Computed values

TiSnS4, 2D slab / PBE / ionization potential: 6.42 eV
PtAsF, sheet / LDA (remark: doubtful) / ionization potential: 6.38 eV
PtO2, 2D slab, strained -1.6% along both in-plane axes / PBEsol / ionization potential: 6.97 eV
Ga2SeS, 2D slab / PBEsol (remark: doubtful) / ionization potential: 6.15 eV